Calculated properties

[r²SCAN] B segregant at the Al-terminated Cu(111)/α-Al₂O₃(0001) coincidence interface, most stable site, one solute atom per 0.72 nm², matched at 13:4 surface cells, rotated by 13.9°, Al2O3 strained by -4.2% and -4.2% (remark: an idealized interface, with no sites tried inside the Al2O3; a lower, rearranged form isn't counted): solute-to-nearest-O distance for the B solute = 1.48 Å, Q_Bader(B solute) = 1.75 e, B solute Voronoi volume = 7.6 Å^3